DFT results

UIr<sub>2</sub>Ge<sub>2</sub> (P4/nmm) by PBEsol (remark: not the ground state) -> net spin moment 0.3 μ_B/atom
YCo<sub>2</sub>Zn (11-20) surface (R3m), 4.0 Å thin film by r2SCAN -> net spin moment 0.6 μ_B/atom
Fe<sub>4</sub>CoPt<sub>2</sub>Ni (110) surface (P4mm), 7.5 Å thin film by r2SCAN -> net spin moment 2.0 μ_B/atom
YCuMnTe<sub>3</sub> (Cmcm), 2D form, 1 ML by rVV10 -> net spin moment 0.8 μ_B/atom
MnCoPtGa, (110)-cut slab, ≈8 Å thick, Co → Ir substitution at the outermost Co sites by SOGGA -> net spin moment 1.1 μ_B/atom
Zr<sub>2</sub>MoO<sub>6</sub> (C2/m) by PBEsol -> net spin moment 0.2 μ_B/atom
CsRb2Cr3Se6 (Cm) by mBEEF -> net spin moment 0.8 μ_B/atom
MoO2, (111) film, about 8 Å thick, with S for the outermost O by HSEsol (remark: doubtful: the run may have ended in a false, metastable or unconverged electronic or spin state) -> net spin moment 0.2 μ_B/atom